Calculated properties

According to r2SCAN+rVV10 with HSE06 band edges, the MoSeTe/WSSe vdW heterojunction has an electron barrier from the bottom layer into the top layer of -0.109 eV.
According to r2SCAN+rVV10 with HSE06 band edges, the PtSSe/WTe$_{2}$ vdW heterojunction has an electron barrier from the bottom layer into the top layer of -0.234 eV.
At the r2SCAN+rVV10 with HSE06 band edges level, ZrS2 on Mo0.25W0.75Se2 shows an electron barrier from the bottom layer into the top layer of -1.34 eV.
According to r2SCAN+rVV10 with HSE06 band edges, the PtTe$_{2}$/Mo$_{x}$W$_{1-x}$Se$_{2}$ (x = 0.75) vdW heterojunction has an electron barrier from the bottom layer into the top layer of -0.155 eV.
At the r2SCAN+rVV10 with HSE06 band edges level, the Mo$_{x}$W$_{1-x}$Se$_{2}$ (x = 0.5)/MoTe$_{2}$ vdW heterojunction shows an electron barrier from the bottom layer into the top layer of 0.0603 eV.
At the r2SCAN+rVV10 with HSE06 band edges level, the GeI$_{2}$/PtTe$_{2}$ vdW heterojunction shows an electron barrier from the bottom layer into the top layer of 0.294 eV.
According to r2SCAN+rVV10 with HSE06 band edges, the BN/HfNCl vdW heterojunction has an electron barrier from the bottom layer into the top layer of 3.09 eV.
According to r2SCAN+rVV10 with HSE06 band edges, the SrFI/Bi$_{2}$Te$_{2}$Se vdW heterojunction has an electron barrier from the bottom layer into the top layer of 3.15 eV.
According to r2SCAN+rVV10 with HSE06 band edges, the Mo$_{x}$W$_{1-x}$Te$_{2}$ (x = 0.75)/MgAl$_{2}$Se$_{4}$ vdW heterojunction has an electron barrier from the bottom layer into the top layer of -0.353 eV.
According to r2SCAN+rVV10 with HSE06 band edges, GaSe on In2Se3-tet has an electron barrier from the bottom layer into the top layer of 0.618 eV.
According to r2SCAN+rVV10 with HSE06 band edges, the CaI$_{2}$/In2Se3-tet vdW heterojunction has an electron barrier from the bottom layer into the top layer of 1.55 eV.
According to r2SCAN+rVV10 with HSE06 band edges, the YOBr/Bi$_{2}$Te$_{2}$S vdW heterojunction has an electron barrier from the bottom layer into the top layer of 2.73 eV.
At the r2SCAN+rVV10 with HSE06 band edges level, the MoTe$_{2}$/WTeSe vdW heterojunction shows an electron barrier from the bottom layer into the top layer of 0.153 eV.
At the r2SCAN+rVV10 with HSE06 band edges level, YOI on Mo0.5W0.5Te2 shows an electron barrier from the bottom layer into the top layer of 1.19 eV.
According to r2SCAN+rVV10 with HSE06 band edges, the BiBrTe/CdPSe$_{3}$ vdW heterojunction has an electron barrier from the bottom layer into the top layer of -0.642 eV.
At the r2SCAN+rVV10 with HSE06 band edges level, the MoSe$_{2}$/HfS$_{3}$ vdW heterojunction shows an electron barrier from the bottom layer into the top layer of 0.783 eV.
According to r2SCAN+rVV10 with HSE06 band edges, PbO on ZnPS3 has an electron barrier from the bottom layer into the top layer of 1.54 eV.
According to r2SCAN+rVV10 with HSE06 band edges, the BN/BiOI vdW heterojunction has an electron barrier from the bottom layer into the top layer of 3.72 eV.
At the r2SCAN+rVV10 with HSE06 band edges level, the WSi$_{2}$N$_{4}$/Mo$_{x}$W$_{1-x}$Se$_{2}$ (x = 0.75) vdW heterojunction shows an electron barrier from the bottom layer into the top layer of 0.759 eV.
At the r2SCAN+rVV10 with HSE06 band edges level, the WSe$_{2}$/Mo$_{x}$W$_{1-x}$S$_{2}$ (x = 0.75) vdW heterojunction shows an electron barrier from the bottom layer into the top layer of 0.561 eV.
At the r2SCAN+rVV10 with HSE06 band edges level, the MgCl$_{2}$/phosphorene vdW heterojunction shows an electron barrier from the bottom layer into the top layer of 2.05 eV.
According to r2SCAN+rVV10 with HSE06 band edges, CH on GaS has an electron barrier from the bottom layer into the top layer of 2.48 eV.
At the r2SCAN+rVV10 with HSE06 band edges level, ZrSSe on WS2 shows an electron barrier from the bottom layer into the top layer of -1.11 eV.
According to r2SCAN+rVV10 with HSE06 band edges, ZrSe2 on WSeTe (remark: unreliable, as it has next to no gap) has an electron barrier from the bottom layer into the top layer of -1.38 eV.
According to r2SCAN+rVV10 with HSE06 band edges, the WTe$_{2}$/PtTeS vdW heterojunction (remark: unreliable, as it has next to no gap) has an electron barrier from the bottom layer into the top layer of 1.25 eV.
According to r2SCAN+rVV10 with HSE06 band edges, the BiOCl/WS$_{2}$ vdW heterojunction has an electron barrier from the bottom layer into the top layer of -0.858 eV.
According to r2SCAN+rVV10 with HSE06 band edges, the CdCl$_{2}$/PdSe$_{2}$ vdW heterojunction has an electron barrier from the bottom layer into the top layer of 0.163 eV.
At the r2SCAN+rVV10 with HSE06 band edges level, the HfSeS/PdS$_{2}$ vdW heterojunction shows an electron barrier from the bottom layer into the top layer of -0.711 eV.
At the r2SCAN+rVV10 with HSE06 band edges level, the InOBr/In2Se3-oct vdW heterojunction shows an electron barrier from the bottom layer into the top layer of 1.08 eV.
At the r2SCAN+rVV10 with HSE06 band edges level, the In2Se3-oct/GeS vdW heterojunction (remark: unreliable, as it has next to no gap) shows an electron barrier from the bottom layer into the top layer of -2.02 eV.
According to r2SCAN+rVV10 with HSE06 band edges, the WSe$_{2}$/MoSe$_{2}$ vdW heterojunction has an electron barrier from the bottom layer into the top layer of 0.276 eV.
According to r2SCAN+rVV10 with HSE06 band edges, the PbO/InSe vdW heterojunction has an electron barrier from the bottom layer into the top layer of 2.12 eV.